Computed values

At the ωB97M-V/SMD//B3LYP-D4 level, the second transition state in the aqueous cleavage of the Ta-O bond of TaO(OH)2-OTaO(OH)2 (a cluster model of Ta2O5) by HO2⁻ (keeping its O-O bond) (3 further explicit waters, etchant at 1 mol/L, a path on which the metal first binds the new group; at this point: H transfer) shows a Wiberg bond index of the Ta–O bond to the leaving group of 0.40, a central Ta atomic charge (IAO) of 1.89 e and an intrinsic atomic orbital (IAO) charge of the departing oxygen of -0.82 e.